First-principles data

## a-HfO2 (6.7 OH/nm²), reaction OH* + benzotriazole → C6H4N3* + H2O, simulation cell cross-section 1.19 nm²
r²SCAN+rVV10 results
remark: this method missed its lab check on barriers; a lower path may exist; one patch of a glass that a learned potential made; other bonds change too
reaction barrier from the adsorbed state: 0.42 eV
apparent activation energy relative to the separated reactants: -1.19 eV